Simulation summary

optB86b-vdW predicts that WReTe₄ [P-6m2, No. 187] (P = 0.5 GPa) has a N(E) within ~0.2 eV of EF of 0.551 states/eV per atom, a spin polarization near the Fermi level of 20.94 % and a maximum atom-resolved spin moment of 0.464 μB. PET-OMat-S (machine-learned potential) gives CdHg₅S₆ [Pm, No. 6] a bulk modulus K of 49 GPa. DFT (LDA) predicts that CaLaSn₂O₆ [R32, No. 155] has a heat of formation of -2.5 eV per atom. DFT-PBEsol predicts that a two-dimensional structure of VTe₂ has a maximum atom-resolved spin moment of 0.877 μB. DFT-PBE predicts that RuMo [P3m1] has a density ρ of 11.02 g/cm3, a mean distance to the closest neighbouring atom of 2.690 angstrom, an a of 2.766 angstrom, a length of lattice vector c of 13.44 angstrom and a mean bond length between the Mo site and its 12 nearest neighbours of 2.779 angstrom. DFT-PBEsol predicts that SrAl₂PbO₆ [P4/mmm, No. 123] has a mean atomic volume of 11 Å3/atom. PET-MAD-S 1.6+D3(BJ) (machine-learned potential) gives MoSTe [R3m] a lowest zone-center optical phonon frequency (negative if imaginary) of 159.6 cm^-1. DFT-PBEsol predicts that SiGe [R-3m] (-0.5% biaxial strain in the (0001) plane) has a relative change in the (0001) interplanar spacing of 0.214 %. MACE-MPA-0 (machine-learned potential) predicts that ScCu₃In₂O₆ [C2/m, No. 12] (-1.2% (001) biaxial strain) has a strain energy of 2.207 meV per atom and an average in-plane stress (tensile positive) of -2.165 GPa. PBE+U predicts that EuRu₂C₂ [Fddd, No. 70] has an a of 6.191 angstrom, a cell length b of 9.139 angstrom and a length of lattice vector c of 9.978 angstrom. DFT-PBEsol predicts that HgSbS₂ [R-3m, No. 166] (fixed AuSbS₂ cell) has a N(E) within ~0.2 eV of EF of 0.433 states/eV per atom and a Fermi-surface average of vF of 7.020 10⁵ m/s. DFT-PBE gives BaEuAl₈ [Cmmm, No. 65] a density ρ of 3.733 g/cm3, a mean distance to the closest neighbouring atom of 2.804 angstrom, an a of 6.305 angstrom, a cell length b of 11.26 angstrom, a length of lattice vector c of 6.327 angstrom and a mean bond length between the Ba site and its 16 nearest neighbours of 3.512 angstrom.